Computed values

formula & symmetry & system & method & formation enthalpy [eV atom⁻¹] \\
\hline
In$_{5}$MnV$_{2}$ & P4/mbm, #127 & - & r²SCAN & 0.01 \\
HfN$_{5}$SrY$_{3}$ & R3m, #160 & - & r²SCAN & -1.77 \\
F$_{6}$MnNi$_{2}$ & P4$_{2}$/mnm, #136 & - & r2SCAN+U & -2.52 \\
ZrNbMoS5 & Cmcm & - & r2SCAN+rVV10 & -1.36 \\
Cu$_{2}$O$_{3}$ & Fdd2, #43 & - & r2SCAN+rVV10 & -0.60 \\
F$_{8}$RuZr & P$\bar{1}$, #2 & spin-restricted & r2SCAN+rVV10 & -2.91 \\
Co$_{2}$LiSi & Fm$\bar{3}$m, #225 & - & r²SCAN & -0.29 \\
BeH$_{7}$KOs & P321, #150 & spin-restricted & r²SCAN & -0.19 \\
As$_{3}$BHf$_{5}$ & P6$_{3}$/mcm, #193 & - & r²SCAN & -0.95 \\
Gd$_{2}$O$_{5}$Sr$_{2}$ & Pbam, #55 & - & r²SCAN & -3.35 \\
CoFeNb$_{2}$ & Cm, #8 & - & r²SCAN & -0.06 \\
Cr$_{3}$Ni$_{3}$Pd & Cmcm, #63 & - & r²SCAN & -0.01 \\
ordered LaErMgIn$_{0.5}$Al$_{0.5}$ & P4mm, #99 & - & r²SCAN & -0.35 \\
MnRu2O6 & P-31m & - & HSE & -1.18 \\
cubic CuLaO$_{3}$ & - & - & HSE & -1.97 \\
La$_{2}$MnO$_{6}$Sr & Pc, #7 & - & r2SCAN+U & -3.08 \\
N$_{6}$SiTh$_{2}$W & R$\bar{3}$, #148 & - & r²SCAN & -1.33 \\
CoIn$_{2}$Rh & Fm$\bar{3}$m, #225 & - & r²SCAN & -0.20 \\
antiperovskite AlCe$_{3}$N & Pm$\bar{3}$m, #221 & - & r²SCAN & -0.88 \\
AcS$_{3}$Sb & P2$_{1}$/c, #14 & - & r2SCAN+rVV10 & -1.49 \\
BeH$_{6}$Rb$_{2}$Sr & P1, #1 & - & r²SCAN & -0.41 \\
VMnIn2 & P-1 & - & r²SCAN & -0.09 \\
CrCu$_{4}$Se$_{5}$ & P4/mmm, #123 & - & r2SCAN+rVV10 & -0.12 \\
LaAsS & Pnma & - & r2SCAN+rVV10 & -1.93 \\